| Formula | Symmetry | System | Theory | Remark | Result |
|---|---|---|---|---|---|
| BaAlSi | P-6m2 | - | r²SCAN | - | density 3.82 g/cm³; energy above competing phases -35 meV/atom; states at Fermi level 0.47 per eV per atom |
| MnCr<sub>2</sub>VO<sub>8</sub> | Imm2 | - | r2SCAN+U | - | density 4.89 g/cm³; energy above competing phases 32 meV/atom; states at Fermi level 0.10 per eV per atom |
| RbLiHfO<sub>3</sub> | C2/m | - | r2SCANh | - | volume 15.5 Å³/atom |
| AgTeBr | P4<sub>1</sub> | - | r2SCAN+rVV10 | - | energy of formation -0.25 eV/atom |
| Nd<sub>5</sub>GaSb<sub>3</sub> | P6<sub>3</sub>/mcm | - | r²SCAN | - | energy of formation -1.11 eV/atom |
| Yb<sub>3</sub>Hf<sub>2</sub>O<sub>7</sub> | Cmc2<sub>1</sub> | - | HSE06 | - | energy of formation -3.31 eV/atom |
| RbBaAuC<sub>4</sub> | R3m | - | r²SCAN | - | electronic permittivity by r2SCAN 2.92 |
| CaCr<sub>2</sub>O<sub>4</sub> | Pmmn | - | r2SCAN+U | - | net moment 0.00 μB/atom |
| Ta3NbSe2 | P4mm | - | r2SCAN+rVV10 | - | energy of formation -0.58 eV/atom |
| CaY<sub>2</sub>ThTe<sub>6</sub> | C2/m | - | r2SCAN+rVV10 | - | density 5.65 g/cm³; energy above competing phases 41 meV/atom; cohesive energy 4.84 eV/atom |
| TaRuP | P-62m | - | r²SCAN | the magnetic order is undecided | net moment 0.09 μB/atom |
| MgMnS2 | Imm2 | - | r2SCAN+rVV10 | - | energy of formation -1.37 eV/atom |
| CoICl | Pna2<sub>1</sub> | - | r2SCAN+rVV10 | - | energy of formation -0.62 eV/atom |
| GdAsSe | P4/nmm | wavelength: 633, thickness: 10 | r2SCAN, from the optical spectrum | - | plasma energy of the free electrons 4.81 eV |
| LiMnP | Fddd | transition: Néel | r2SCAN+rVV10 fit to orders, Monte Carlo | - | Néel temperature by the fit to orders 643 K |
| Nb<sub>2</sub>Co<sub>4</sub>AlSi | P4/mmm | - | r²SCAN | - | density 7.71 g/cm³; energy above competing phases 52 meV/atom; cohesive energy 5.44 eV/atom; states at Fermi level 0.21 per eV per atom |
| Pb<sub>2</sub>YOsO<sub>6</sub> | C2/m | - | r²SCAN | - | largest atomic moment 1.30 μB; magnetisation 0.00 T; lead of parallel spins over the best other order -74.8 meV per magnetic atom |
| Cs<sub>3</sub>TaTe<sub>4</sub> | P-42<sub>1</sub>c | - | PBE | - | volume 51.0 Å³/atom |
| Ba<sub>2</sub>SrMoO<sub>6</sub> | Fm-3m | - | r²SCAN | - | net moment 0.00 μB/atom |
| LiBN<sub>2</sub>H<sub>6</sub> | C2 | - | HSE06 | - | computed band gap 5.19 eV |
| Ra2BiO3I | P4/nmm | - | r2SCAN+rVV10 | - | density 8.02 g/cm³; energy above competing phases 35 meV/atom; cohesive energy 4.43 eV/atom |
| LiSrScAs<sub>2</sub> | I-4m2 | - | r²SCAN | - | volume 23.7 Å³/atom |
| V3MoN4 | P63/mmc | - | PBE | - | shear modulus 263.7 GPa; Young's modulus 628 GPa |
| Mn5Fe2S8 | P-42m | - | r2SCAN+rVV10 | - | volume 21.0 Å³/atom |